Crystal	Space group	Case	Method	Remark	Result	experiment
potassium thallium indium fluoride (KTlIn2F4)	Pm	-	r²SCAN	-	mean atomic volume 19.8 Å3/atom	-
h-BN	P63/mmc	at 2 GPa	r²SCAN+rVV10	-	lowest ω_opt(Γ) (< 0 if imaginary) 66.38 1/cm; average lattice thermal conductivity at 300 K 280.8 W m-1 K-1; κL (⊥ c, 300 K) 414.9 W m-1 K-1; isotopically pure lattice thermal conductivity κ_pure at 300 K, averaged over x, y and z 350.3 W m-1 K-1	BN (hexagonal, P63/mmc) at ambient pressure: thermal conductivity 60 W/(m K) (ceramic), thermal conductivity 400 W/(m K) (in the basal plane, 298 K, bulk, approximate)
Zr2Al	I4/mmm	-	r²SCAN	-	intrinsic resistivity at 300 K 32.0 μΩ cm	Zr2Al (phase not stated): resistivity 80 μΩ cm (293 K)
cesium potassium copper arsenide (CsK2Cu3As2)	R-3m	at 4 GPa	B3LYP	-	calculated band-gap energy 2.38 eV	-
Ag-Cu-Zn compound AgCuZn2	Pmm2	-	r²SCAN	-	intrinsic resistivity at 300 K 5.4 μΩ cm	-
RbAuSe	Cmcm	-	r²SCAN	-	electron band mass 0.41 m0	-
kesterite Ag2SnTe4Zn	-	-	GGA-PBEsol	without LO-TO splitting	highest-frequency Γ mode without LO–TO splitting 178 1/cm	-
Hf2TiRu3Fe3Si3	Imm2	-	r²SCAN	without LO-TO splitting	highest-frequency Γ mode without LO–TO splitting 359 1/cm	-